First-principles data

HSE06 gives a C atom (bonded to 4 Si at 1.87 to 1.92 Å; 0.7 Å into the 4H-SiC from the interface at the C face (000-1) of 4H-SiC) in a stack of SiO₂ on 4H-SiC(0001) and (000-1) (model 4) (remark: one small model of the interface) an intrinsic-atomic-orbital (IAO) charge of C (ground state) of -1.10 e.